* rhombohedral RbYSTe in R3m, #160: LAK calculated lowest direct bandgap 2.578 eV
* Hf4PdPt3Ge4 in P-43m: DD-r2SCANH calculated bandgap energy 1.25 eV